DFT results

harmonic transition-state theory on rev-vdW-DF2 predicts that the reaction Mo((CH3)3CN)2Cl2* → Mo(CH3C(CH2)(CH3)N)((CH3)3CN)Cl2* + H* on Mo(110) precovered with 9.1 CO per nm² (1.75 nm² cell) (remark: this method missed its lab check on clean surfaces' barriers; the surface itself rearranges; the layer rearranges into a higher form than its reference, and a lower one may exist; any barrier to entering the layer is left out; may be too fast, as any rise to the separated fragments isn't counted) has a common logarithm of the reaction probability per surface collision from the gas phase at 300 °C, layer blocking not included of 0.0.

harmonic transition-state theory on r2SCAN+rVV10//rev-vdW-DF2 gives the reaction WOCl4* → WCl4* + O* on Si-terminated tetragonal WSi2(112) precovered with 6.4 Cl per nm² (1.24 nm² cell) (remark: the same calculation in rev-vdW-DF2 missed its lab check on clean surfaces' barriers; the layer has a lower arrangement that the search missed; the saddle has no imaginary mode on a rigid slab; the surface itself rearranges; the layer rearranges into a higher form than its reference, and a lower one may exist; may include a further rebuilding of the surface; DFT didn't follow the whole path; the saddle is mainly another motion than the bond's breaking; may be too fast, as any rise to the separated fragments isn't counted) a common logarithm of the reaction probability per surface collision from the gas phase at 300 °C, layer blocking not included of -13.2.

harmonic transition-state theory on rev-vdW-DF2 gives the reaction Ti(N(CH3)2)2Cl2* → Ti(N(CH3)2)Cl2* + N(CH3)2* on Si-terminated C54-TiSi2(111) precovered with 8.8 Cl per nm² (slab area 1.36 × 10⁻¹⁴ cm² per cell) (remark: this method missed its lab check on clean surfaces' barriers; the surface itself rearranges; counts from the reactant's rearranged layer; the top may be too high, as its layer is in a higher form than the reactant's; the search may have missed a lower arrangement of the layer; may include a further rebuilding of the surface; DFT didn't follow the whole path; may be too fast, as any rise to the separated fragments isn't counted) a common logarithm of the reaction probability per surface collision from the gas phase at 300 °C, layer blocking not included of -38.6.

harmonic transition-state theory on RPBE//rev-vdW-DF2 predicts that the formation of OH* and H* from H₂O* on the Ru(101̄5) slab with EtCp preadsorbed at a surface density of 1.8 nm⁻² (slab area 1.69 × 10⁻¹⁴ cm² per cell) (remark: any barrier to entering the layer is left out) has a common logarithm of the reaction probability per surface collision from the gas phase at 300 °C, layer blocking not included of -6.9.

harmonic transition-state theory on r2SCAN+rVV10//rev-vdW-DF2 predicts that the reaction IrH(PF3)4* → IrH(PF3)3* + PF3* on Ir(111) precovered with 5.0 O per nm² (1.61 nm² cell) (remark: the same calculation in rev-vdW-DF2 missed its lab check on clean surfaces' barriers; any barrier to entering the layer is left out; the saddle is mainly another motion than the bond's breaking; may be too fast, as any rise to the separated fragments isn't counted) has a common logarithm of the reaction probability per surface collision from the gas phase at 300 °C, layer blocking not included of -2.9.

harmonic transition-state theory on r2SCAN+rVV10//rev-vdW-DF2 gives the reaction Ti(CH3)Cl3* → Ti(CH3)Cl2* + Cl* on Al-terminated γ-TiAl(110) precovered with 8.8 Cl per nm² (1.37 nm² cell) (remark: the same calculation in rev-vdW-DF2 missed its lab check on clean surfaces' barriers; the surface itself rearranges; counts from the reactant's rearranged layer; the top may be too high, as its layer is in a higher form than the reactant's; the search may have missed a lower arrangement of the layer; may include a further rebuilding of the surface; the layer is metastable; only an estimate, as no saddle converged; the slab's lower magnetic state isn't used; may be too fast, as any rise to the separated fragments isn't counted) a common logarithm of the reaction probability per surface collision from the gas phase at 300 °C, layer blocking not included of -26.4.

harmonic transition-state theory on r2SCAN+rVV10//rev-vdW-DF2 predicts that the reaction Co(CO)4* → Co(CO)3* + CO* on Co/Si-terminated CoSi(100) precovered with 13.7 Si per nm² (1.17 nm² cell) (remark: the same calculation in rev-vdW-DF2 missed its lab check on clean surfaces' barriers; the saddle has no imaginary mode on a rigid slab; the surface itself rearranges; the slab's lower magnetic state isn't used; may be too fast, as any rise to the separated fragments isn't counted) has a reactive sticking coefficient at 300 °C (log10) of 0.0.

harmonic transition-state theory on RPBE//rev-vdW-DF2 gives RhCl(CO)₂(a) → RhCl(CO)(a) + CO(a) on Rh(211) precovered with 7.5 × 10¹⁴ NH/cm² (slab area 1.07 × 10⁻¹⁴ cm² per cell) (remark: the layer rearranges into a higher form than its reference, and a lower one may exist; may be too fast, as any rise to the separated fragments isn't counted) a common logarithm of the reaction probability per surface collision from the gas phase at 300 °C, layer blocking not included of 0.0.

harmonic transition-state theory on RPBE//rev-vdW-DF2 gives the reaction SiHCl3* → SiHCl2* + Cl* on Si-terminated MnP-type RhSi(011) (axes b < a < c) precovered with 3.8 CH2CHCH2 per nm² (slab area 1.58 × 10⁻¹⁴ cm² per cell) (remark: the layer has a lower arrangement that the search missed; the layer rearranges into a higher form than its reference, and a lower one may exist; any barrier to entering the layer is left out; the saddle is mainly another motion than the bond's breaking; may be too fast, as any rise to the separated fragments isn't counted; further bonds break past the saddle) a common logarithm of the reaction probability per surface collision from the gas phase at 300 °C, layer blocking not included of -12.3.

harmonic transition-state theory on optB88-vdW//rev-vdW-DF2 predicts that the reaction Cu(hfac)2* → Cu(hfac)* + hfac* on Al-terminated θ-CuAl2(001) precovered with 21.9 Cu per nm² (1.83 nm² cell, hfac: hexafluoroacetylacetonate) (remark: the same calculation in rev-vdW-DF2 missed its lab check on clean surfaces' barriers; the surface itself rearranges; counts from the reactant's rearranged layer; the layer is metastable; only an estimate, as no saddle converged; may be too fast, as any rise to the separated fragments isn't counted) has a reactive sticking coefficient at 300 °C (log10) of 0.0.

harmonic transition-state theory on RPBE//rev-vdW-DF2 predicts that the elementary step TaI₅* → TaI₄* + I* on TaSi₂(101̄2) (Si termination) with CH₃ pre-adsorbed at 6.5 per nm² (slab area 1.53 × 10⁻¹⁴ cm² per cell) (remark: the surface itself rearranges; any barrier to entering the layer is left out; may be too fast, as any rise to the separated fragments isn't counted) has a common logarithm of the reaction probability per surface collision from the gas phase at 300 °C, layer blocking not included of -10.8.

harmonic transition-state theory on r2SCAN+rVV10//rev-vdW-DF2 predicts that the reaction SiH3N(CH3)2* → N(CH3)2* + SiH3* on Ni-terminated δ-Ni2Si(100) (axes b < a < c) precovered with 3.8 N(CH3)2 per nm² (slab area 1.05 × 10⁻¹⁴ cm² per cell) (remark: the same calculation in rev-vdW-DF2 missed its lab check on clean surfaces' barriers; the barrier may be too high, as the path starts above the reactants' lowest state; may include the slab's own magnetism; the layer rearranges into a higher form than its reference, and a lower one may exist; may be too fast, as any rise to the separated fragments isn't counted) has a common logarithm of the reaction probability per surface collision from the gas phase at 300 °C, layer blocking not included of -7.6.

harmonic transition-state theory on r2SCAN+rVV10//rev-vdW-DF2 gives the elementary step SiHCl₃* → SiCl₃* + H* on Mo₃Si(110) (Si termination) with N(CH₃)₂ pre-adsorbed at 3.7 per nm² (slab area 1.35 × 10⁻¹⁴ cm² per cell) (remark: the same calculation in rev-vdW-DF2 missed its lab check on clean surfaces' barriers; the layer rearranges into a higher form than its reference, and a lower one may exist; the search may have missed a lower arrangement of the layer; any barrier to entering the layer is left out; may be too fast, as any rise to the separated fragments isn't counted) a common logarithm of the reaction probability per surface collision from the gas phase at 300 °C, layer blocking not included of -5.5.

harmonic transition-state theory on optB88-vdW//rev-vdW-DF2 predicts that the elementary step TaI₅* → TaI₄* + I* on Al₃Ta(110) (Al termination) with C₂H₅ pre-adsorbed at 5.0 per nm² (slab area 1.4 × 10⁻¹⁴ cm² per cell) (remark: the same calculation in rev-vdW-DF2 missed its lab check on clean surfaces' barriers; the layer rearranges into a higher form than its reference, and a lower one may exist; any barrier to entering the layer is left out; may be too fast, as any rise to the separated fragments isn't counted) has a common logarithm of the reaction probability per surface collision from the gas phase at 300 °C, layer blocking not included of -1.3.

harmonic transition-state theory on RPBE//rev-vdW-DF2 predicts that H transfer to the surface (SiH₃Cl* → SiH₂Cl* + H*) on the Si-terminated CoSi₂(111) slab with a preadsorbed Cl layer of 9.9 atoms nm⁻² (slab area 1.12 × 10⁻¹⁴ cm² per cell) (remark: the layer has a lower arrangement that the search missed; the surface itself rearranges; the layer rearranges into a higher form than its reference, and a lower one may exist; may include a further rebuilding of the surface; DFT didn't follow the whole path) has a common logarithm of the reaction probability per surface collision from the gas phase at 300 °C, layer blocking not included of -23.7.

harmonic transition-state theory on rev-vdW-DF2 gives Ni(CH₂CHCH₂)₂* → Ni(CH₂CHCH₂)(CH₂CHCH)* + H* on Cl-precovered Ni/Si-terminated NiSi(111) (5.2 Cl/nm²) (slab area 1.16 × 10⁻¹⁴ cm² per cell) (remark: this method missed its lab check on clean surfaces' barriers; the barrier may be too high, as the path starts above the reactants' lowest state; the layer rearranges into a higher form than its reference, and a lower one may exist; the search may have missed a lower arrangement of the layer; may be too fast, as any rise to the separated fragments isn't counted) a common logarithm of the reaction probability per surface collision from the gas phase at 300 °C, layer blocking not included of -1.8.

harmonic transition-state theory on RPBE//rev-vdW-DF2 predicts that the reaction Al(N(CH3)2)3* → Al(N(CH3)2)2* + N(CH3)2* on Al-terminated RuAl(100) precovered with 14.9 Al per nm² (1.61 nm² cell) (remark: the layer is metastable; may be too fast, as any rise to the separated fragments isn't counted) has a reactive sticking coefficient at 300 °C (log10) of -6.5.

harmonic transition-state theory on RPBE//rev-vdW-DF2 predicts that the reaction SiH3N(CH3)2* → SiH2N(CH3)2* + H* on Ru/Si-terminated CsCl-type RuSi(110) precovered with 14.4 Si per nm² (0.97 nm² cell) (remark: the surface itself rearranges; may be too fast, as any rise to the separated fragments isn't counted) has a reactive sticking coefficient at 300 °C (log10) of -13.3.

harmonic transition-state theory on RPBE//rev-vdW-DF2 predicts that MoBr₄* → MoBr₃* + Br* on the Si-terminated tetragonal MoSi₂(112) surface with 6.5 CH₃/nm² preadsorbed (slab area 1.24 × 10⁻¹⁴ cm² per cell) (remark: the layer has a lower arrangement that the search missed; the surface itself rearranges; the layer rearranges into a higher form than its reference, and a lower one may exist; may include a further rebuilding of the surface; may be too fast, as any rise to the separated fragments isn't counted) has a common logarithm of the reaction probability per surface collision from the gas phase at 300 °C, layer blocking not included of -41.2.